Simulation summary

DFT (r2SCAN) predicts that Co₂Pt (#62) has a volume of 12.5 Å³/atom.
r2SCAN+rVV10 predicts that C₁₄H₁₂BrNO₂ (#7) has a volume of 9.8 Å³/atom.